Computed values

Q: What does LDA give for Hf₂ZrTiS₈ (space group No. 111) (under 2.5 GPa pressure) (remark: doubtful)?
A: The harmonic average of the effective mass of holes over crystal directions is 0.731 mₑ.

Q: What does PBE give for Pb₂HfTiO₆ (space group No. 123)?
A: The harmonic average of the effective mass of holes over crystal directions is 0.439 mₑ.

Q: What does PBE give for Ti2Si3C5 (space group R3m) (+1.5% biaxial strain in the (0001) plane) (remark: doubtful)?
A: The harmonic average of the effective mass of holes over crystal directions is 0.736 mₑ.

Task: estimate the optB88-vdW result for YAlGa2N4 (space group I-4) (-1.6% uniaxial strain along [001]).
Answer: harmonic average of the effective mass of holes over crystal directions 1.701 mₑ

Q: What does rev-vdW-DF2 give for SnGeS₂ (space group No. 26)?
A: The harmonic average of the effective mass of holes over crystal directions is 0.784 mₑ, the Hill shear modulus is 22.74 GPa, the Hill Young's modulus EH is 55.62 GPa and the Hill-averaged Poisson ratio is 0.223.

Task: estimate the LAK result for a nanosheet of AgInI₂ (uniaxial ε = +0.8% along the shortest lattice translation) (remark: doubtful).
Answer: harmonic average of the effective mass of holes over crystal directions 0.826 mₑ

Q: What does r2SCAN give for BaCaW₂O₈ (space group No. 82) (under 10 GPa pressure)?
A: The harmonic average of the effective mass of holes over crystal directions is 1.765 mₑ.

Q: What does LDA give for sulfur (space group No. 154) (under 1.5 GPa pressure) (remark: doubtful)?
A: The harmonic average of the effective mass of holes over crystal directions is 0.443 mₑ.

Q: What does PBE give for a nanosheet of germanium monosulfide (biaxial strain ε∥ = +2.4%) (remark: doubtful: it relaxed to a cell whose proportions differ from the given one's by over 8%)?
A: The harmonic average of the effective mass of holes over crystal directions is 0.860 mₑ, the energy difference ΔE with respect to the unstrained lattice is 5.317 meV per atom and the average in-plane stress σ2D (+ tensile, − compressive) is 0.987 N/m.

Q: What does PBE give for CuIn2Se3Br (space group P1)?
A: The harmonic average of the effective mass of holes over crystal directions is 0.590 mₑ.

Q: What does LAK give for BaMgTe2O7 (space group Ama2) (-3% uniaxial strain along [100]) (remark: doubtful)?
A: The harmonic average of the effective mass of holes over crystal directions is 1.534 mₑ.

Q: What does WC give for cadmium metagermanate (space group No. 167) (+1% (0001) biaxial strain)?
A: The harmonic average of the effective mass of holes over crystal directions is 1.998 mₑ.

Q: What does PBEsol give for ScGaAl₆N₈ (space group No. 12) (-0.75% (100) biaxial strain)?
A: The harmonic average of the effective mass of holes over crystal directions is 0.540 mₑ, the energy difference ΔE with respect to the unstrained lattice is 1.501 meV per atom and the ⟨σ∥⟩ (tension positive) is -3.531 GPa.

Task: estimate the r2SCAN result for Li₂TiWO₆ (space group No. 83) (remark: doubtful).
Answer: harmonic average of the effective mass of holes over crystal directions 1.776 mₑ

Q: What does PBEsol give for Ag₅Ti₂F₁₃ (space group No. 12) (remark: doubtful)?
A: The harmonic average of the effective mass of holes over crystal directions is 3.885 mₑ.

Q: What does PW91 give for BaNCTeCl (space group No. 11) (-1.2% (100) biaxial strain) (remark: doubtful)?
A: The harmonic average of the effective mass of holes over crystal directions is 1.682 mₑ.

Task: estimate the LDA result for SnZnO2 (space group P4mm) (remark: doubtful).
Answer: harmonic average of the effective mass of holes over crystal directions 1.000 mₑ

Task: estimate the rev-vdW-DF2 result for Hf2SnGeO8 (space group Cmmm) (-0.75% biaxial strain in the (010) plane).
Answer: harmonic average of the effective mass of holes over crystal directions 1.776 mₑ

Q: What does PBE give for Ca₂In₂O₅ (space group No. 25) (remark: doubtful)?
A: The harmonic average of the effective mass of holes over crystal directions is 1.473 mₑ.

Task: estimate the BLYP+D3 result for CdMgCl₄ (space group No. 12) (remark: doubtful).
Answer: harmonic average of the effective mass of holes over crystal directions 1.473 mₑ

Q: What does PBE give for SnWO₅ (space group No. 6) (+1.5% (010) biaxial strain) (remark: doubtful)?
A: The harmonic average of the effective mass of holes over crystal directions is 2.102 mₑ.

Task: estimate the PBE result for NaAsSSe (space group No. 160) (remark: doubtful).
Answer: harmonic average of the effective mass of holes over crystal directions 0.741 mₑ

Task: estimate the r2SCAN result for AlGaHfMoO₈ (space group No. 8) (+1.2% (010) biaxial strain) (remark: doubtful).
Answer: harmonic average of the effective mass of holes over crystal directions 6.968 mₑ

Task: estimate the PBEsol result for double perovskite Cs₂AgInF₆ (-3% [001] uniaxial strain).
Answer: harmonic average of the effective mass of holes over crystal directions 1.810 mₑ, energy difference ΔE with respect to the unstrained lattice 2.935 meV per atom and σ (uniaxial, tension positive) -1.491 GPa

Q: What does PBE give for LuGa₃O₆ (space group No. 146) (remark: doubtful)?
A: The harmonic average of the effective mass of holes over crystal directions is 2.696 mₑ.

Q: What does optB88-vdW give for zirconium dioxide (space group No. 137) (under 7.5 GPa pressure) (remark: doubtful)?
A: The harmonic average of the effective mass of holes over crystal directions is 1.176 mₑ.

Q: What does mBJ give for Zn₇S₄Se₃ (space group No. 160)?
A: The harmonic average of the effective mass of holes over crystal directions is 0.566 mₑ.

Task: estimate the PW91 result for InGaAl2Se6 (space group R3) (remark: doubtful: the gap is so narrow that the bands may be inverted).
Answer: harmonic average of the effective mass of holes over crystal directions 0.499 mₑ

Q: What does PBEsol give for ZrSiC₂ (space group No. 156) (remark: doubtful)?
A: The harmonic average of the effective mass of holes over crystal directions is 0.350 mₑ.

Q: What does PBE+D3(BJ) give for Ga₈Te₃Se₃S₂ (space group No. 6) (shear strain of +6.75% between the [100] and [010] directions)?
A: The harmonic average of the effective mass of holes over crystal directions is 0.213 mₑ, the energy difference ΔE with respect to the unstrained lattice is 11.53 meV per atom and the σ_shear is 2.111 GPa.

Task: estimate the r2SCAN+D3(BJ) result for WSeTe (space group No. 187) (+0.75% (0001) biaxial strain).
Answer: harmonic average of the effective mass of holes over crystal directions 0.611 mₑ, energy difference ΔE with respect to the unstrained lattice 1.665 meV per atom and ⟨σ∥⟩ (tension positive) 1.494 GPa

Q: What does PBE give for HT-clinoenstatite magnesium metasilicate (+1% (010) biaxial strain, out-of-plane dimension fixed) (remark: doubtful)?
A: The harmonic average of the effective mass of holes over crystal directions is 2.829 mₑ.